First-principles data

r²SCAN run on nickel monoaluminide [Pm-3m], In diffusing by the vacancy mechanism, substitutional on the Al site, paired with V_Al (remark: not checked against measurements) finished: vacancy–solute binding energy, positive for attraction = 0.42 eV